DFT results

With a dielectric-dependent hybrid with spin–orbit coupling, we obtain for the YScO3/Ba0.5Sr0.5Sn0.25Ge0.75O3 heterojunction (substrate: Na0.5Ag0.5TaO3(001)) a hole barrier from the first layer into the second of 0.245 eV, a theoretical first layer's gap of 6.842 eV and a theoretical second layer's gap of 2.310 eV. With r2SCAN+rVV10, we obtain for a TiO2(101) (I41/amd)/rutile IrO2(100) stack (remark: carriers leaked into the film; an idealized interface; this method failed its lab check) an inverse interface capacitance with frozen ions of 0.8 m²/F and an added equivalent oxide thickness with frozen ions of 0.3 Å.